a shorted capacitor of polar (Pca21) Hf0.5Zr0.5O2 (001) between Ti-ended TiN(111) electrodes, 8 cation planes thick, ordered alloy, rock-salt TiN strained to fit the film, abrupt single-domain model, polarization counted from cubic fluorite, with Y in place of all the outermost cations and 1/2 O removed for each outermost cation at its top interface, at the top electrode by LDA on r²SCAN+rVV10 geometries (remark: the same calculation in r2SCAN+rVV10 missed its lab check; includes any change in the interface's bonding) → change in the electron barrier on polarization switching (pointing away from the electrode minus toward it) 1.17 eV
polar tetragonal (P4mm) PbZr₀.₅Ti₀.₅O₃(001) slab between the (001) faces of two short-circuited iridium electrodes, 16 cation planes thick, ending in (Zr,Ti)O2 below and PbO above, ordered alloy, fcc Ir strained to fit the film, abrupt single-domain model, at the bottom electrode by PBEsol on r²SCAN+rVV10 geometries (remark: the same calculation in r2SCAN+rVV10 missed its lab check; a band edge is near the Fermi level in r2SCAN+rVV10, so carriers may spill into the film; includes any change in the interface's bonding) → change in the electron barrier on polarization switching (pointing away from the electrode minus toward it) 0.88 eV
a shorted capacitor of wurtzite Al0.86B0.14N (0001) between Ru(0001) electrodes, 8 cation planes thick, ordered alloy with zigzag chains of the rarer cation, hcp Ru strained to fit the film, single domain by r²SCAN+rVV10 (remark: this method missed its lab check; an interface reacted; includes any change in the interface's bonding) → change in the electron barrier on polarization switching (pointing away from the electrode minus toward it) -0.65 eV, effective screening length -0.020 Å
a shorted capacitor of polar (Pca21) ZrO2 (001) between W-ended WN(0001) electrodes, 8 cation planes thick, NiAs-type WN strained to fit the film, abrupt single-domain model, polarization counted from cubic fluorite by TASK on r²SCAN+rVV10 geometries (remark: the same calculation in r2SCAN+rVV10 missed its lab check; the electrode is strained by up to 6.8%; includes any change in the interface's bonding) → change in the electron barrier on polarization switching (pointing away from the electrode minus toward it) -0.22 eV
(0001)-oriented wurtzite AlN between short-circuited titanium-terminated TiN(111) electrodes, 8 cation planes thick, rock-salt TiN strained to fit the film, abrupt single-domain model, with 1 N added for each outermost cation at its top interface, at the top electrode by r²SCAN+rVV10 (remark: this method missed its lab check; an electrode reconstructed; includes any change in the interface's bonding) → change in the electron barrier on polarization switching (pointing away from the electrode minus toward it) 0.75 eV, effective screening length 0.025 Å
MFM capacitor at V = 0 (film: Pca21 Hf₀.₅Zr₀.₅O₂ (001), both electrodes: Mo (110)), 8 cation planes thick, ordered alloy, bcc Mo strained to fit the film, abrupt single-domain model, polarization counted from cubic fluorite, with 1/6 O removed for each outermost cation at its top interface, at the bottom electrode by PBEsol on r²SCAN+rVV10 geometries (remark: the same calculation in r2SCAN+rVV10 missed its lab check; includes any change in the interface's bonding) → change in the electron barrier on polarization switching (pointing away from the electrode minus toward it) 0.05 eV
MFM capacitor at V = 0 (film: Pca21 Hf₀.₅Zr₀.₅O₂ (001), both electrodes: W (110)), 8 cation planes thick, ordered alloy, bcc W strained to fit the film, abrupt single-domain model, polarization counted from cubic fluorite, with Sr in place of all the outermost cations and 1 O removed for each outermost cation at its top interface, at the bottom electrode by RPBE on r²SCAN+rVV10 geometries (remark: the same calculation in r2SCAN+rVV10 missed its lab check; includes any change in the interface's bonding) → change in the electron barrier on polarization switching (pointing away from the electrode minus toward it) -0.18 eV
MFM capacitor at V = 0 (film: Pca21 ZrO₂ (001), both electrodes: Hf (0001)), t = 8 cation layers, hcp Hf strained to film, monodomain, abrupt interfaces, P = 0 for cubic fluorite by PBEsol with a finer k-mesh on r²SCAN+rVV10 geometries (remark: the same calculation in r2SCAN+rVV10 missed its lab check; includes any change in the interface's bonding) → change in the electron barrier on polarization switching (pointing away from the electrode minus toward it) 0.15 eV
a shorted capacitor of polar (Pca21) HfO2 (001) between Mo(110) electrodes, 8 cation planes thick, bcc Mo strained to fit the film, abrupt single-domain model, polarization counted from cubic fluorite, with 1/2 N added for each outermost cation at its top interface, at the top electrode by PBEsol with a finer k-mesh on r²SCAN+rVV10 geometries (remark: the same calculation in r2SCAN+rVV10 missed its lab check; includes any change in the interface's bonding) → change in the electron barrier on polarization switching (pointing away from the electrode minus toward it) 0.06 eV
a shorted capacitor of polar (Pca21) Hf0.5Zr0.5O2 (111) between Rh(111) electrodes, 6 cation planes thick, ordered alloy, fcc Rh strained to fit the film, abrupt single-domain model, polarization counted from cubic fluorite, with 1/2 O removed for each outermost cation at its top interface, at the bottom electrode by PBEsol on r²SCAN+rVV10 geometries (remark: the same calculation in r2SCAN+rVV10 missed its lab check; includes any change in the interface's bonding) → change in the electron barrier on polarization switching (pointing away from the electrode minus toward it) -0.13 eV
w-AlN(0001) capacitor (Pt(111) electrodes, shorted, V = 0), 8 cation planes thick, fcc Pt strained to fit the film, abrupt single-domain model, with 1/3 N added for each outermost cation at its top interface, at the top electrode by TASK on r²SCAN+rVV10 geometries (remark: the same calculation in r2SCAN+rVV10 missed its lab check; an electrode reconstructed; includes any change in the interface's bonding) → change in the electron barrier on polarization switching (pointing away from the electrode minus toward it) -0.45 eV
a shorted capacitor of wurtzite Al0.75Y0.25N (0001) between Ni(111) electrodes, 8 cation planes thick, ordered alloy with zigzag chains of the rarer cation, fcc Ni strained to fit the film, abrupt single-domain model by LDA on r²SCAN+rVV10 geometries (remark: the same calculation in r2SCAN+rVV10 missed its lab check; includes any change in the interface's bonding) → change in the electron barrier on polarization switching (pointing away from the electrode minus toward it) -0.35 eV